Computed values

PBEsol gives SrEu (Cmmm) a formation energy per atom of 0.03 eV per atom. PBE gives CuGaSSe (Cc, #9) (remark: doubtful: it includes the strain energy of another functional's geometry) a formation energy per atom of -0.51 eV per atom. optB88-vdW gives PtHgIn (P3m1, #156) (ordered, space group P3m1, 33% unlike pairs) a formation energy per atom of -0.18 eV per atom. PET-OMat-S (machine-learned potential) gives ordered Si<sub>0.5</sub>Sn<sub>0.5</sub> (Cm, #8) a formation energy per atom of 0.13 eV per atom. PBE predicts that MgZnCr<sub>2</sub>O<sub>8</sub> (P2, #3) has a formation energy per atom of -1.73 eV per atom. PBEsol gives TiTaAl<sub>2</sub> (Cmmm, #65) a formation energy per atom of -0.33 eV per atom. SevenNet-0 (machine-learned potential) predicts that CdHfO<sub>3</sub> (R3c, #161) has a formation energy per atom of -2.56 eV per atom. LAK gives AgH<sub>4</sub>GaO<sub>4</sub> (P2/m, #10) (remark: doubtful: it includes the strain energy of another functional's geometry) a formation energy per atom of -1.18 eV per atom. PBE gives monoclinic Al2GaInO6 (Cm, No. 8) (remark: doubtful: it includes the strain energy of another functional's geometry) a formation energy per atom of -2.29 eV per atom. LDA gives TiMoSi4 (P2/c) (remark: doubtful: it includes the strain energy of another functional's geometry) a formation energy per atom of -0.59 eV per atom. AM05 gives VPbS<sub>2</sub> (P6<sub>3</sub>/mmc, #194) a formation energy per atom of -0.80 eV per atom. PBEsol predicts that HfZrO4 (P21/m) has a formation energy per atom of -3.59 eV per atom.